Simulation summary

When the antipolar Pbca phase of ZrO2 with Dy substituted on 18.8% of the cation sites and 4.69% of the O sites vacant for charge compensation (stress-free, one quasi-random Zr26Dy6O61 cell) is calculated with r2SCAN+rVV10 (remark: the antipolar phase is strongly distorted; a more distorted form of the stress-free antipolar phase is lower), the average volume per cation is 34.64 Å³.
When Sc-doped polar orthorhombic ZrO2 (Pca2₁) with Sc on 6.25% of cation sites and charge-compensating vacancies on 1.56% of O sites (stress-free, one quasi-random Zr30Sc2O63 cell, uniform polarization reversal with oxygen crossing the cation planes, through Pbcm) is calculated with r2SCAN+rVV10, the saddle-point volume per cation site is 33.17 Å³ and the calculated energy band gap (at the transition state) is 3.68 eV.
We ran r2SCAN+rVV10 on Ca-doped polar orthorhombic Hf0.5Zr0.5O2 (Pca2₁) with Ca on 3.12% of cation sites and charge-compensating vacancies on 1.56% of O sites ((001) film at -1% biaxial strain, one quasi-random Zr16Hf15CaO63 cell) and found that its average volume per cation is 33.23 Å³, its average polar distortion amplitude per anion, measured from the fluorite positions is 0.282 Å and its σ_∥ (mean in-plane stress, tensile positive) is -4.7 GPa.
When tetragonal (P42/nmc) HfO2 with Al on 3.12% of the cation sites and Ta on 3.12% of the cation sites (stress-free, one quasi-random Hf30AlTaO64 cell) is calculated with r2SCAN+rVV10 (remark: the tetragonal cell is distorted, and is tetragonal only on average), the average volume per cation is 33.12 Å³.
When B3-type Al0.67Sc0.33N:Ti with cation-site occupancies of 18.8% Ti and 6.25% compensating vacancies (stress-free, one quasi-random Al20Sc16Ti9N48 cell) is calculated with r2SCAN+rVV10, the average volume per cation is 23.86 Å³.
We ran r2SCAN+rVV10 on Pca21-phase Hf0.5Zr0.5O2 doped with 3.12% Ga and 3.12% Sc (cation-site basis) and containing 1.56% compensating O vacancies (O-site basis) (stress-free, one quasi-random Hf15Zr15GaScO63 cell, lowest unconstrained path found for polarization reversal in 32 formula units) and found that its saddle-point volume per cation site is 33.49 Å³ and its calculated energy band gap (at the transition state) is 4.21 eV.
We ran r2SCAN+rVV10 on sphalerite-structure ZnO:Ca (4.17 at.% of cations) (stress-free, one quasi-random Zn46Ca2O48 cell) and found that its average volume per cation is 23.75 Å³.
We ran r2SCAN+rVV10 on HfO2 (polar orthorhombic, No. 29) doped with Lu and Ta on 12.5% and 12.5% of the cation sites respectively (stress-free, one quasi-random Hf24Lu4Ta4O64 cell) and found that its average volume per cation is 33.24 Å³ and its average polar distortion amplitude per anion, measured from the fluorite positions is 0.286 Å.
When Sn-substituted Pca2₁ Hf0.5Zr0.5O2, 6.25% of cation sites (stress-free, one quasi-random Hf15Zr15Sn2O64 cell) is calculated with r2SCAN+rVV10, the average volume per cation is 33.51 Å³ and the average polar distortion amplitude per anion, measured from the fluorite positions is 0.280 Å.
We ran r2SCAN+rVV10 on wurtzite-structure AlN with 16.7% of its cation sites occupied by Lu ((0001) film at 0% biaxial strain, one quasi-random Al40Lu8N48 cell, uniform polarization reversal through the layered hexagonal structure) and found that its saddle-point volume per cation site is 20.32 Å³, its (c/a)_TS is 1.423 and its calculated energy band gap (at the transition state) is 2.59 eV.
When wurtzite AlN with 25% Mg and 12.5% Ta on the cation sublattice ((0001) film at +3% biaxial strain, one quasi-random Al30Mg12Ta6N48 cell, uniform polarization reversal through the layered hexagonal structure) is calculated with r2SCAN+rVV10, the saddle-point volume per cation site is 20.61 Å³, the (c/a)_TS is 1.307 and the calculated energy band gap (at the transition state) is 1.06 eV.
When Ti-substituted Pca2₁ Hf0.5Zr0.5O2, 6.25% of cation sites ((111) film at +3% biaxial strain, one quasi-random Hf15Zr15Ti2O64 cell, uniform polarization reversal with oxygen crossing the cation planes, through Pbcm) is calculated with r2SCAN+rVV10, the saddle-point volume per cation site is 33.82 Å³ and the calculated energy band gap (at the transition state) is 3.37 eV.